TiSSe (I2₁2₁2₁), +2% uniaxial strain along [010], other dimensions held
functional: WC
calculated minimum direct band gap: 1.438 eV

CdCu₂GeS₂Te₂ (Fmm2), +1.5% uniaxial strain along [001], other dimensions held
functional: DFT-HSE06
calculated minimum direct band gap: 0.812 eV

AlGaY₂N₄ (C2/m), +1% uniaxial strain along [010], other dimensions held
functional: DFT-r2SCAN
calculated minimum direct band gap: 2.162 eV

SnWS3Se (R3m)
functional: HISS
calculated minimum direct band gap: 1.550 eV

ZnHgSSe (P6₃mc)
functional: BEEF-vdW
calculated minimum direct band gap: 0.209 eV

Lu₈O₈H₇F (R3m), at 15 GPa
functional: DD-r²SCANH
calculated minimum direct band gap: 5.188 eV

WCa₃O₆ (Fm-3m)
functional: HSE06@PBE
calculated minimum direct band gap: 4.639 eV

CuLuO₂ (R-3m)
functional: DSH
calculated minimum direct band gap: 5.091 eV

GaBi₃S₃Te₃ (Pm), -1.2% biaxial strain in the (001) plane
functional: DFT-HSE06
calculated minimum direct band gap: 1.148 eV
optical transition energy (median): 3.449 eV

AlH₂Br (C2/m)
functional: r²SCAN+D3(BJ)
calculated minimum direct band gap: 4.929 eV

Sn₂Ge₂SeTe₃ (Cm)
functional: PBE0
calculated minimum direct band gap: 1.091 eV

GeBi₂Sb₂Te₇ (P-3m1)
functional: DFT (LDA)
calculated minimum direct band gap: 0.204 eV